Calculated properties

Ni8P [I4/mmm], Pt substituting for Ni (next to 11 Ni and 1 P), 1 in 24
functional: r2SCAN meta-GGA
substitution energy: -0.14 eV

Pb4CdTe5 [C2/m, no. 12], substitutional Bi on the Pb site (BiPb) (site 2 of 2), 1 of 12 replaced
functional: optB88-vdW
remark: doubtful: it includes the strain energy of another functional's geometry
substitution energy: 0.82 eV

cubic cadmium sulfide [F-43m, no. 216], substitutional vanadium on the Cd site, 1 of 16 replaced
functional: OFR2
remark: doubtful: it includes the strain energy of another functional's geometry
substitution energy: 0.72 eV

Au13Ag3 [Amm2, no. 38], substitutional Cu on the Ag site (CuAg) (next to 2 Ag and 10 Au), 1 of 6 replaced
functional: PET-OMat-S (machine-learned potential)
substitution energy: 0.19 eV

thortveitite (scandium disilicate) [C2/m, no. 12], substitutional Ru on the Si site (RuSi), 1 of 8 replaced
functional: DFT (PBEsol)
substitution energy: 7.47 eV

body-centered cubic niobium, Mn substitutional (MnNb), 1 of 54 replaced
functional: r2SCAN+rVV10
remark: doubtful
substitution energy: 0.34 eV

La4AlSn3 [Pmm2], Cd substituting for Al, 1 in 4
functional: r2SCAN+SOC
remark: doubtful: it includes the strain energy of another functional's geometry
substitution energy: 0.26 eV

Hf7C3 [R-3m, no. 166], substitutional Y on the Hf site (YHf) (site 4 of 4), 1 of 28 replaced
functional: DFT (PBEsol)
substitution energy: 1.02 eV

Sn3Ge8Si3 [P1, no. 1], substitutional In on the Si site (InSi) (next to 4 Ge), 1 of 6 replaced
functional: SG4
remark: doubtful: it includes the strain energy of another functional's geometry
substitution energy: 0.27 eV

LiWF6 [Fm-3m, no. 225], substitutional O on the F site (OF), 1 of 24 replaced
functional: SOGGA
remark: doubtful: it includes the strain energy of another functional's geometry
substitution energy: -0.41 eV

Hf4Ti2Al3C3 [C2/c, no. 15], substitutional N on the C site (NC) (site 2 of 2), 1 of 6 replaced
functional: PET-OMAD-S (machine-learned potential)
substitution energy: -2.10 eV

antiferrodistortive strontium titanate, substitutional Mo on the Ti site (MoTi), 1 of 8 replaced
functional: DFT-LDA
remark: doubtful: it includes the strain energy of another functional's geometry
substitution energy: 4.05 eV

BaGe7P12 [R-3, no. 148], substitutional As on the P site (AsP) (site 1 of 2), 1 of 24 replaced
functional: r2SCAN meta-GGA
substitution energy: 0.07 eV

ordered Hf0.5Ti1.5Al [P-3m1, no. 164], substitutional Ta on the Hf site (TaHf), 1 of 6 replaced
functional: r2SCAN meta-GGA
substitution energy: 0.13 eV

barium yttrium oxide (BaY2O4) [Fd-3m, no. 227], substitutional Ca on the Ba site (CaBa), 1 of 8 replaced
functional: PET-OMat-S (machine-learned potential)
substitution energy: -0.60 eV

AgCuTl2Cl6 [I4/mmm, no. 139], substitutional Ge on the Tl site (GeTl), 1 of 8 replaced
functional: HSE06 hybrid DFT
remark: doubtful: it includes the strain energy of another functional's geometry
substitution energy: 0.27 eV

MgNi2P2 [I4/mmm, no. 139], substitutional Fe on the Ni site (FeNi), 1 of 10 replaced
functional: r2SCAN meta-GGA
substitution energy: 0.57 eV

1T-hafnium ditelluride, substitutional Pt on the Hf site (PtHf), 1 of 9 replaced
functional: SOGGA
remark: doubtful: it includes the strain energy of another functional's geometry
substitution energy: 2.21 eV

Sc4C3 [I-43d], Ti substituting for Sc, 1 in 32
functional: MACE-MPA-0 (machine-learned potential)
substitution energy: -0.30 eV

RhCo7 [Fm-3m, no. 225], substitutional Mn on the Rh site (MnRh), 1 of 4 replaced
functional: PET-OMat-S (machine-learned potential)
substitution energy: 0.06 eV

Sr2MgPoO6 [C2/m, no. 12], substitutional Te on the Po site (TePo), 1 of 4 replaced
functional: vdW-DF2
remark: doubtful: it includes the strain energy of another functional's geometry
substitution energy: -1.70 eV

PdNb2S6 [C2/m, no. 12], substitutional N on the S site (NS) (site 1 of 3), 1 of 18 replaced
functional: HSE06+D3(BJ)
substitution energy: 2.93 eV

Hf3S3Se2Te [P3m1, no. 156], substitutional As on the Te site (AsTe), 1 of 4 replaced
functional: rVV10
remark: doubtful
substitution energy: 0.84 eV

platinum(II) sulfide (PtS) [P42/mmc, no. 131], substitutional N on the S site (NS), (001)-oriented, in-plane biaxial strain of +1.5%, 1 of 16 sites doped
functional: r2SCAN meta-GGA
remark: doubtful: it includes the strain energy of another functional's geometry
substitution energy: 3.47 eV

Nb3Mo13 [Amm2], Mn substituting for Mo (site 6 of 7), 1 in 26
functional: PET-OMat-S (machine-learned potential)
substitution energy: 0.48 eV

ordered MoS1.5Se0.5 [R3m, no. 160], substitutional I on the Se site (ISe) (site 1 of 2), 1 of 6 replaced
functional: SevenNet-l3i5 (machine-learned potential)
remark: doubtful: it includes the strain energy of another functional's geometry
substitution energy: 1.21 eV

Fe3Ge [Pm-3m, no. 221], substitutional Li on the Fe site (LiFe), 1 of 24 replaced
functional: r2SCAN meta-GGA
remark: doubtful: it includes the strain energy of another functional's geometry
substitution energy: 0.31 eV

Cd2HgS2Se [Imm2, no. 44], substitutional P on the Se site (PSe), 1 of 5 replaced
functional: MACE-MPA-0 (machine-learned potential)
substitution energy: 1.08 eV

TaNb6In [Pm-3, no. 200], substitutional Ag on the In site (AgIn), 1 of 4 replaced
functional: r2SCAN+SOC
substitution energy: 1.34 eV

PtPdAgGa [P4mm, no. 99], substitutional Sn on the Ga site (SnGa), 1 of 8 replaced
functional: r2SCAN+SOC
remark: doubtful: it includes the strain energy of another functional's geometry
substitution energy: 1.09 eV

alpha-arsenic telluride, substitutional S on the As site (SAs) (3-fold site), 1 of 12 replaced
functional: r2SCAN+D3(BJ)
substitution energy: 0.83 eV

LaCoGa6 [P4/mmm, no. 123], substitutional Al on the Ga site (AlGa) (next to 2 Co and 3 Ga), 1 of 24 replaced
functional: PET-OMAD-S (machine-learned potential)
substitution energy: -0.23 eV